Simulation summary

V4CuAgGa2 (#6) by vdW-DF2 → density of electronic states g(E) within roughly 0.4 eV on either side of the Fermi level 0.868 states/eV per atom, mixing energy relative to V2CuGa and V2AgGa in the P21/m structure 13.61 meV per atom
Hf4O3N2 (C2/m) by r2SCAN meta-GGA → density of electronic states g(E) within roughly 0.4 eV on either side of the Fermi level 0.219 states/eV per atom, mixing energy relative to Hf4O5 and Hf4N5 in the I4/m structure -119.0 meV per atom